Computed values

potassium yttrium pyrophosphate (Cmcm) by r2SCAN → mean K Bader volume 21.2 Å³, mean Y Bader volume 12.5 Å³, mean P Bader volume 2.8 Å³, mean O Bader volume 17.4 Å³
FrScPo2 (P6_3/mmc) by r2SCAN+rVV10 → scandium 3d occupation number per atom 1.6, band center ε_3d − E_VBM of occupied Sc states -1.90 eV, polonium 6p occupation number per atom 4.8, band center ε_6p − E_VBM of occupied Po states -2.01 eV